Simulation summary

HSE gives the (112̄0) surface plane of rhombohedral Zr₃N₄ (zirconium nitride) (R3̄m) (d_slab = 5.1 Å) a computed smallest direct gap of 1.543 eV. In the lab, bulk Zr3N4 (cubic Th3P4 type, I-43d) shows a band gap of 1.6 eV (direct; spectroscopy combined with theory, soft X-ray spectroscopy).
HISS gives monoclinic Sn₃Pt₂S₁₀ (tin platinum sulfide) (C2/m) a computed smallest direct gap of 2.541 eV.
SG4 predicts that the (010) monoclinic Zn₂SeTe surface (Cm) (d_slab = 4.1 Å) has a computed smallest direct gap of 2.484 eV. Measurements on bulk ZnSe0.5Te0.5 (alloy, F-43m) find a band gap of 2.12 eV.
HISS+SOC predicts that BaSiF6 (Fm-3m) has a computed smallest direct gap of 10.13 eV.
GGA-PBEsol predicts that the (11-20) surface of RbHgBiBr6 (P312) (3.7 Å film) has a computed smallest direct gap of 2.890 eV.
HSE predicts that the (11-20) surface of Pb2CdSnSe4 (R3m) (8.4 Å film) has a computed smallest direct gap of 1.684 eV.
HSEsol predicts that a 2D form of rhombohedral InSbGeTe₄ (R3m) (2 ML) has a computed smallest direct gap of 0.685 eV.
HISS+SOC predicts that the (100) orthorhombic Pb₄Se₃Te surface (Imm2) (d_slab = 9.3 Å) has a computed smallest direct gap of 0.414 eV.
HSE12s+SOC predicts that the (010) surface plane of monoclinic ZnBi₂O₄ (zinc bismuth oxide) (C2/m) (d_slab = 6.8 Å) has a computed smallest direct gap of 3.428 eV.
HSE gives the (100) surface plane of orthorhombic Ga₂AlSb₃ (gallium aluminum antimonide) (Cmc2₁) (d_slab = 13.0 Å) a computed smallest direct gap of 1.654 eV.
HSE gives the (101) tetragonal Rb₄SSe surface (P4/mmm) (d_slab = 9.0 Å) a computed smallest direct gap of 2.502 eV.
HSE predicts that the (11-20) surface of RbLi2AcBi2 (P-3m1) (7.3 Å film) has a computed smallest direct gap of 0.980 eV.
HSE06+D3 predicts that a 2D form of monoclinic Mg₂BrI₃ (Pm) (2 ML) has a computed smallest direct gap of 4.627 eV and a hole mass (harmonic mean over directions) of 0.493 m_e.
MVS predicts that a 2D form of monoclinic LiH₂N (C2/c) (2 ML) has a computed smallest direct gap of 3.669 eV.
GLLB-SC gives the (112̄0) surface plane of trigonal SnHgS₂ (tin mercury sulfide) (P3̄m1) (d_slab = 3.6 Å) a computed smallest direct gap of 2.651 eV.
HSE12 gives tetragonal intermetallic Hf₂Pt₂GaBi (I4̄2d) a computed smallest direct gap of 1.239 eV.